Calculated properties

otherwise Cl-covered Si(001)-2×1, reaction SbCl3(g) → SbCl2* + Cl* (dissociative adsorption) at the two atoms of one dimer (bare Si and bare Si), 2.36 nm² cell
functional: HSE06-D3(BJ)//r2SCAN+rVV10
remark: not checked against measurements
adsorption energy prior to reaction, negative for binding: -0.64 eV
overall reaction energy, from the separated reactants to the product: -2.89 eV

clean Ru(0001), band of the skeletal bend at C bonded to two C and N (mixed with the skeletal bend at CH bonded to two C and Ru; the 2nd highest in wavenumber of 3 such; one mode per cell) at the reacting site after the step aniline → NHPh* + H* (aniline dissociates at a bond to H), A<sub>cell</sub> = 1.0 nm²
functional: r2SCAN+rVV10
remark: not checked against measurements; the product may have lower forms
surface-normal component of the infrared intensity per cell: 0.1 km/mol

hexagonal ZrB<sub>2</sub> [P6/mmm], AlB<sub>2</sub>-type crystal, [11-2-3] shear loading on (11-22), cell otherwise free to relax
functional: GGA-PBEsol
remark: not checked against measurements; in r2SCAN an instability sets in before the peak
engineering shear strain at peak shear stress: 35 %

short-circuited WN(0001)/Hf<sub>0.5</sub>Zr<sub>0.5</sub>O<sub>2</sub>(001)/WN(0001) capacitor with a polar Pca2_1 film and W-terminated electrodes, 8 cation planes thick, ordered alloy, NiAs-type WN strained to fit the film, abrupt single-domain model, polarization counted from cubic fluorite, planes counted from the interface that the polarization points away from
functional: r2SCAN+rVV10
remark: not checked against measurements; the electrode is strained by up to 7.2%
DOS(E<sub>F</sub>) of cation plane 7: 0.0069 per eV per cation
DOS(E<sub>F</sub>) of cation plane 8: 0.16 per eV per cation

theta-Al<sub>2</sub>O<sub>3</sub>, nitrogen incorporated on the oxygen sublattice, charge +2, spin 1/2, on the O site with 3 Al at a mean 1.83 Å, about C1 symmetry, nucleus: O with 1 N at 1.38 Å and 2 Al at 1.85 to 2.24 Å, 1.38 Å from the atom with the most spin
functional: r2SCAN on HSE06 geometries
remark: in a test radical the isotropic part was over 25% off the all-electron value
¹⁷O A<sub>iso</sub>: -34.6 MHz
¹⁷O anisotropic HFCC A<sub>aniso</sub> (A∥ = A<sub>iso</sub> + 2A_aniso): -35.3 MHz

Rh [Fm-3m], free-standing 1.76 nm thick (111) film, 8 atomic layers, 300 K, current along [1-21]
functional: RPBE on rescaled r2SCAN geometries
remark: not checked against measurements; the relaxation wasn't fully converged; functionals differ widely on its moments
ballistic-limit G/W: 38.8 G₀/nm
ballistic conductance per unit area: 1.69 ×10¹⁵ S/m²
specific ballistic conductance (G/A) divided by its bulk value: 0.749
CRTA conductivity divided by the bulk value at identical τ: 0.630

O-transfer step from adsorbed MoO<sub>2</sub>Cl to the Mo(111) surface, MoO<sub>2</sub>Cl* → MoOCl* + O*
functional: r2SCAN+rVV10//rev-vdW-DF2
remark: the same calculation in rev-vdW-DF2 missed its lab check
E<sub>TS</sub> − E<sub>IS</sub>, with the adsorbed reactant as initial state: 1.08 eV

tetragonal Ti<sub>2</sub>N [P4<sub>2</sub>/mnm], Cu dissolved, chemical-potential range limited by precipitation of the pure elements or by vacancies forming spontaneously, without other compounds as competing phases
functional: RPBE on r2SCAN geometries
remark: the same calculation in r2SCAN missed its lab check
Ti-rich equilibrium activation enthalpy of diffusion via V_Ti, with its most stable site as the zero of energy: 5.46 eV
equilibrium E<sub>a</sub> for Ti-vacancy-assisted diffusion from the ground-state site, N-rich: 3.48 eV

isolated neutral Cr–Sb atom pair, vs. E<sub>cm</sub>, classical scattering on the repulsive part of V(r), lowest state found
functional: scalar-relativistic Hartree-Fock
remark: not checked against measurements
σ<sub>m</sub> at 100 eV: 4.73 Å²
σ<sub>m</sub> at 300 eV: 2.87 Å²
σ<sub>m</sub> at 1000 eV: 1.47 Å²
σ<sub>m</sub> at 3000 eV: 0.768 Å²

the aqueous cleavage of the P-O bond of PO(OH)2-OPO(OH)2 (a cluster model of phosphosilicate glass) by water (helped by H3PO4), 3 further explicit waters, etchant at 1 mol/L, direct path with no adduct
functional: PBE0-D3(BJ)/SMD//B3LYP-D4
remark: this method missed its lab check
overall free-energy barrier ΔG‡ (25 °C, largest climb from the reactants or any earlier minimum): 124.4 kJ/mol
log10 of the per-bond transition state theory rate in s⁻¹ at 25 °C in 1 M etchant: -9.0

a-InGaZnO (In:Ga:Zn = 2:2:1), O atom (bonded to 1 In and 2 Ga at 1.84 to 2.19 Å), defect-free, melt-quenched sample 5
functional: r²SCAN
remark: such values missed their lab check; a learned potential made the glass
¹⁷O quadrupolar coupling constant C_Q: 5.38 MHz
EFG asymmetry parameter η: 0.08

Ce-substituted perovskite SrTiO<sub>3</sub> (1 Ce on Ti sites per 4 formula units), stress-free, space group P1, pseudocubic axes a ≤ b ≤ c
functional: PBEsol on r2SCAN+rVV10 geometries
remark: not checked against measurements
average Born effective charge of Sr along the a axis: 2.50 e
average Z*<sub>bb</sub>(Sr): 2.50 e
avg. Sr Born effective charge (BEC, cc component): 2.60 e
average Born effective charge of Ce along the a axis: 5.83 e
average Z*<sub>bb</sub>(Ce): 5.83 e
avg. Ce Born effective charge (BEC, cc component): 5.70 e

isolated neutral Na–Zn atom pair, lowest state found, E(AB) − E(A) − E(B)
functional: scalar-relativistic r2SCAN
remark: not checked against measurements
interaction energy at a separation of 2.8 Å: -0.101 eV

bare Ir(111), surface Ir atom (bonded to H and 9 Ir, and to Si of the adsorbate; 0.2 Å above the adsorbate-free surface's top heavy atom; one of 3 alike) beside reacted SiH4 (split into SiH (on Ir) and 3 × H (on Ir)), coverage 0.98 per nm²
functional: PBEsol ΔSCF on r2SCAN+rVV10 geometries
remark: its lab check passed, but had no case like this; other products may be lower
binding energy E<sub>b</sub> of the iridium 4f7/2 level with respect to the Fermi energy after calibration to one experimental line: 60.73 eV
binding energy offset of the iridium 4f7/2 photoemission peak from the substrate's own peak: -0.07 eV

NH<sub>3</sub>* → NH<sub>2</sub>* + H* on the Al-terminated RuAl(100) surface
functional: harmonic transition-state theory on r2SCAN+rVV10//rev-vdW-DF2
remark: the same calculation in rev-vdW-DF2 missed its lab check on barriers
log10 of the forward rate constant in s⁻¹ at 200 °C: 2.8
log10 of the forward rate constant in s⁻¹ at 300 °C: 4.5
log10 of the forward rate constant in s⁻¹ at 400 °C: 5.6
common logarithm of the rate constant of the back reaction in s⁻¹ per site, at 300 °C and unit coverages: 3.0
log10 of the reactive sticking probability at 300 °C: -2.7

a shorted capacitor of polar (Pca21) Hf0.5Zr0.5O2 (001) between Ta-ended TaN(111) electrodes, 8 cation planes thick, ordered alloy, rock-salt TaN strained to fit the film, abrupt single-domain model, polarization counted from cubic fluorite
functional: RPBE on r2SCAN+rVV10 geometries
remark: the same calculation in HSE06 missed its lab check; an electrode reconstructed
n-type Schottky barrier with polarisation pointing away from the interface: 0.95 eV
E<sub>C</sub> − E<sub>F</sub> at the interface that the polarisation points towards: 1.54 eV
E<sub>F</sub> − E<sub>V</sub> at the interface that the polarisation points away from: 3.23 eV
p-type SBH (polarization into the interface): 2.63 eV